{"formula": "amorphous InGaZnO4 (cooled at 3 K/ps)", "case": "defect-free, quenched sample 1", "xc": "LAK ΔSCF on r²SCAN geometries", "remark": "such values missed their lab check; a learned potential made the glass", "change in mean BE(O 1s) − mean BE(In 3d) vs. crystalline In2O3 [eV]": 0.15, "shift in the mean binding-energy separation (O 1s minus Ga 2p) with respect to crystalline β-Ga2O3 [eV]": -0.29, "change in mean BE(O 1s) − mean BE(Zn 2p) vs. crystalline ZnO [eV]": -0.34}